First-principles data

Formula, Space group, System, Functional, Remark, Vacuum work function [eV]
TiAl, P-6m2, "(11-20) surface, 7.1 Å film", GGA-PBEsol, -, 3.44
LiFeP(1 0 0) surface, "P4/nmm, No. 129", 9.1 Å thick film, GGA-PBE, doubtful, 4.24